triclinic C4Mo2NbTi [#2] was studied in r²SCAN, where its lattice parameter a equals 3.086 Å, its b lattice parameter equals 5.358 Å and its c-axis lattice parameter equals 5.379 Å. Within r²SCAN, a Cl dopant on a Te site (ClTe) in hexagonal ordered ScTe0.5Se0.5 [#194] (site fraction 1/8) is found to have a lattice parameter a of 3.950 Å, a c-axis lattice parameter of 13.25 Å, a mean distance between the dopant and its 6 nearest neighbours of 3.004 Å and an atomic volume change ΔΩ/Ω0 of -0.839 %. Within GGA-PBEsol, a Cd dopant on an Al site (CdAl) (next to 6 Al, 6 Fe and 2 Mn) in orthorhombic Al6Fe5Mn [#65] (site fraction 1/18) is found to have a lattice parameter a of 4.051 Å, a b lattice parameter of 12.19 Å, a c-axis lattice parameter of 5.769 Å, a mean distance between the dopant and its 14 nearest neighbours of 2.704 Å and an atomic volume change ΔΩ/Ω0 of 1.606 %. Within r²SCAN, N substituting for O (site 2 of 6) in MoW2O8 [Amm2] (6.25% N) is found to have a lattice parameter a of 3.776 Å, a b lattice parameter of 6.511 Å, a c-axis lattice parameter of 10.20 Å, a mean distance between the dopant and its 3 nearest neighbours of 2.018 Å and an atomic volume change ΔΩ/Ω0 of 0.082 %. Within r²SCAN, Ag substituting for In in ScRhCoIn [F-43m] (1 in 8) is found to have a lattice parameter a of 6.283 Å, a mean distance between the dopant and its 8 nearest neighbours of 2.744 Å and an atomic volume change ΔΩ/Ω0 of -0.271 %. Within HSE, MgCdZnO3 [C2/m] is found to have a lattice parameter a of 13.78 Å, a b lattice parameter of 3.089 Å and a c-axis lattice parameter of 6.258 Å. TiAl [R-3m] was studied in r²SCAN, where its lattice parameter a equals 2.915 Å, its c-axis lattice parameter equals 27.45 Å, its density ρ equals 3.692 g/cm3, its average nearest-neighbor distance equals 2.822 Å and its minimum nearest-neighbour distance equals 2.800 Å. Measurements on TiAl (P4/mmm) find a density of 3.91 g/cm³. Within rev-vdW-DF2, Bi substituting for S in Al4TeSe2S [P3m1] (1 in 4) is found to have a lattice parameter a of 3.859 Å, a c-axis lattice parameter of 16.38 Å, a mean distance between the dopant and its 3 nearest neighbours of 2.686 Å and an atomic volume change ΔΩ/Ω0 of 2.425 %.